Computed values

[DFT (r2SCAN)] IrP2 (P21/c), at 300 K: grain-interior phonon thermal conductivity parallel to a at 100 nm grain size = 14 W/mK, phonon thermal conductivity in the b direction inside one 100 nm grain = 18 W/mK, c-axis lattice thermal conductivity of a single 100 nm grain = 17 W/mK
[DFT (r2SCAN)] SrCaF4 (P4/mmm, #123): average second-order on-site IFC of Sr atoms = 154 N/m, average second-order on-site IFC of Ca atoms = 119 N/m, average second-order on-site IFC of F atoms = 82 N/m
[r2SCAN+SOC] SrCu2GeS4 (P3221, #154), hole carriers: Seebeck coefficient at 600 K and a carrier concentration of 1e+18 cm⁻³ = 621 uV/K, Seebeck coefficient at 600 K and a carrier concentration of 1e+19 cm⁻³ = 424 uV/K, Seebeck coefficient at 600 K and a carrier concentration of 1e+20 cm⁻³ = 234 uV/K, Seebeck coefficient at 600 K and a carrier concentration of 1e+21 cm⁻³ = 95 uV/K
[DFT (r2SCAN)] phenacite-type Ge3N4: temperature derivative of the energy gap at 300 K = -0.65 meV/K, ΔE_g(ZPR) = -436 meV, band-gap renormalisation ΔE_g at T = 300 K = -540 meV, thermal shift of the energy gap on going from 0 to 300 K = -104 meV, isotropic average of the electronic dielectric tensor = 4.80
[r2SCAN+SOC] CdC2O4·3H2O (P-1, #2), hole carriers (remark: The holes are so heavy that they may hop rather than move in bands, which the calculation assumes): Seebeck coefficient at 300 K and a carrier concentration of 1e+18 cm⁻³ = 763 uV/K, Seebeck coefficient at 300 K and a carrier concentration of 1e+19 cm⁻³ = 565 uV/K, Seebeck coefficient at 300 K and a carrier concentration of 1e+20 cm⁻³ = 366 uV/K, Seebeck coefficient at 300 K and a carrier concentration of 1e+21 cm⁻³ = 164 uV/K
[DFT (r2SCAN)] Ba2Gd2O5 (P4mm, #99): P_sp = 30.6 μC cm⁻², upper bound on the polarization switching barrier = 11.9 meV atom⁻¹, upper limit on the depth of the polar energy well = 11.9 meV atom⁻¹, ideal polarisation reversal field (upper limit) = 5.1 MV/cm, energy of the nonpolar reference structure relative to the polar phase = 11.9 meV atom⁻¹
[DFT (r2SCAN)] NiPt5 (Cmmm) (remark: without LO-TO splitting): highest Γ-point phonon frequency = 204 cm^-1
[r2SCAN+rVV10] NaPb2LaS4 (I4/mmm, #139), at T = 300 K: grain-interior phonon thermal conductivity parallel to a at 100 nm grain size = 1.9 W/mK, phonon thermal conductivity in the b direction inside one 100 nm grain = 1.9 W/mK, c-axis lattice thermal conductivity of a single 100 nm grain = 1.4 W/mK
[DFT (r2SCAN)] PrRu2Ge2 (I4/mmm, #139): bulk resistivity at room temperature = 17.0 μΩ·cm
[DFT (r2SCAN)] Ti(PO4)F (C2/c, #15), at T = 600 K: κ_ph = 3.7 W/mK, κ_lat without phonon-isotope scattering = 3.7 W/mK, phonon thermal conductivity for a grain size of 100 nm = 3.3 W/mK, lattice thermal diffusivity = 1.2 mm²/s, constant-volume volumetric heat capacity ρc_v = 3.02 MJ/(m³ K), heat-capacity-weighted anharmonic phonon linewidth as a percentage of frequency = 4.1
[r2SCAN+rVV10] RbAu3Se2 (P-3m1, #164): square root of the per-axis mean-square displacement (MSD) of Rb at 0 K = 0.061 angstrom, square root of the per-axis mean-square displacement (MSD) of Au at 0 K = 0.045 angstrom, square root of the per-axis mean-square displacement (MSD) of Se at 0 K = 0.047 angstrom
[DFT (r2SCAN)] ScGa(BO3)2 (R-3, #148), at T = 600 K: median mean free path of heat-carrying phonons = 16 nm, median group speed of heat-conducting phonon modes = 4.4 km/s, median phonon lifetime (heat-carrying modes) = 3.2 ps
[DFT (r2SCAN)] Zn3Te2Se (Cc, #9): Kurtz–Perry effective second-harmonic generation coefficient d_KP = 34.9 pm/V, d_max for E(2ω) ∥ E(ω) = 48.2 pm/V, Miller δ = 0.131 pm/V
[DFT (r2SCAN)] Ru2As3P (Pm, #6): optical dielectric constant = 19.3, ε_0 − ε_∞ = 11.8, RI = 4.39, refractive index anisotropy (Δn) = 0.657, below-gap reflectance = 0.396, α_el = 20.0 Å³ per formula unit
[r2SCAN+SOC] elpasolite Cs2LiYCl6 (Fm-3m), holes: Seebeck coefficient at 300 K and a carrier concentration of 1e+18 cm⁻³ = 729 uV/K, Seebeck coefficient at 300 K and a carrier concentration of 1e+19 cm⁻³ = 531 uV/K, Seebeck coefficient at 300 K and a carrier concentration of 1e+20 cm⁻³ = 335 uV/K, Seebeck coefficient at 300 K and a carrier concentration of 1e+21 cm⁻³ = 147 uV/K
[r2SCAN+U+rVV10] FeOCl (Pmmn, #59): centroid of the Fe-projected phonon DOS = 234 cm^-1, centroid of the O-projected phonon DOS = 438 cm^-1, centroid of the Cl-projected phonon DOS = 186 cm^-1